Calculated properties

[transition-state theory on rev-vdW-DF2//r²SCAN+rVV10] bare amorphous HfO2 substrate, tetrakis(dimethylamido)hafnium adsorbed on a full inhibitor layer of (dimethylamino)trimethylsilane (bound by SiMe3(NMe2) → SiC3H9* + C2H6N*; 0.8 per nm²), 1.19 nm² periodic slab, gas held at 10 Pa (remark: not checked against measurements; one patch of a glass that a learned potential made; with estimated vibrations): log10 of the equilibrium fractional coverage by the intact molecule at 250 °C, ignoring reactions = -8.7
[transition-state theory on r²SCAN+rVV10] TiN (100), bare, Mo(CO)6 adsorbed on a full inhibitor layer of iodoethane (bound by EtI → C2H5* + I*; 1.7 per nm²), 1.78 nm² periodic slab, gas held at 10 Pa (remark: not checked against measurements; its electronic state is in doubt; with estimated vibrations): log10 of the equilibrium fractional coverage by the intact molecule at 250 °C, ignoring reactions = -1.3
[transition-state theory on ωB97M-V//r²SCAN+rVV10] amorphous SiO2 with 4.1 OH per nm², bis(N,N'-diisopropylacetamidinato)cobalt adsorbed on a full inhibitor layer of (dimethylamino)trimethylsilane (bound by SiMe3(NMe2) + H* → SiC3H9* + C2H7N; 2.8 per nm²), 1.45 nm² cell, gas at 10 Pa (remark: not checked against measurements; one patch of a glass that a learned potential made; the slab has a lower form; with estimated vibrations): log10 of the equilibrium fractional coverage by the intact molecule at 250 °C, ignoring reactions = -7.7